Calculated properties

trigonal HgGeSe [P3m1] by DFT-PBEsol -> minimum optical phonon frequency ω_min at the Γ point (imaginary modes negative) 67.21 1/cm
tetragonal LaCoNiP2 [I-4m2], -1% biaxial strain parallel to (001) by DFT-r2SCAN -> minimum optical phonon frequency ω_min at the Γ point (imaginary modes negative) 114.2 1/cm
cubic Al3Pt [Pm-3m] by HSEsol -> theoretical bandgap energy 0.0 eV
monoclinic AgBSe2 [Cc] by v2-sregTM -> hole effective mass m_h* harmonically averaged over directions 0.747 m0
MoAs [P-6m2], -3% uniaxial strain along [0001] by PBEsol+DMFT -> largest paramagnetic-state d-shell local moment at long times 0.097 μ_B, largest instantaneous d-shell magnetic moment 1.746 μ_B, mass enhancement m*/m 1.111
orthorhombic LaBrI2 [Cmcm], -1.5% biaxial strain parallel to (010) by HSE06+D3 -> minimum optical phonon frequency ω_min at the Γ point (imaginary modes negative) 46.00 1/cm
Li2B2STe2Se [C2] by PET-MAD-S 1.6 (machine-learned potential) -> enthalpy of formation -0.5 eV atom⁻¹
cubic GeSi5N8 [F-43m], ε_[111] = +1.6%, uniaxial by DFT-HSE06 -> V/N 9 Å³/atom